compound	symmetry	case	theory	remark	highest-frequency Γ mode without LO–TO splitting [cm⁻¹]
Zn$_{2}$Au$_{2}$Ba$_{3}$As$_{4}$	P-3m1, trigonal	-	GGA-PBEsol	without LO-TO splitting	192
AlNb	Cmcm, orthorhombic	-	HSE	without LO-TO splitting	478
Cd4Zn3S6Se	R3m	+1% biaxial strain in the (0001) plane, other dimensions held	GGA-PBEsol	without LO-TO splitting	323
Zn$_{4}$Cd$_{3}$Se$_{7}$	R3m, rhombohedral	+1% equibiaxial strain in (0001)	Stillinger-Weber (force field)	without LO-TO splitting	319
PdBaGe$_{3}$	I4mm, tetragonal	under 0.5 GPa	HSE	without LO-TO splitting	195
HYSe$_{2}$	R3m, rhombohedral	-	GGA-PBEsol	without LO-TO splitting	1043
NiPt$_{2}$Hf	P4/mmm, tetragonal	-	MACE-MPA-0 (machine-learned potential)	without LO-TO splitting	184
SnGe3S4	Pm	-2.4% biaxial strain in the (001) plane	r2SCAN+rVV10	without LO-TO splitting	326